First-principles data

At the r²SCAN with semicore states level, an O atom (bonded to 1 In, 1 Ga and 1 Zn at 1.82 to 2.24 Å) in melt-quenched amorphous InGaZnO₄ (quench rate 270 K/ps) (sample 7, generated by quenching, no defect introduced) (remark: such values missed their lab check; a learned potential made the glass) shows a ¹⁷O C_Q of 5.65 MHz.